Calculations on Li4CrNbW2O12 in P1 with r2SCAN+U yield a site-averaged Cr spin moment (incl. induced contributions) of 3 μ_B.
Calculations on Zr3Ta in Cmcm with DFT (r2SCAN) yield a L* value of 78, a CIE 1976 a* coordinate of 3, a CIE 1976 b* coordinate of 0.00 and a chroma C* of 3.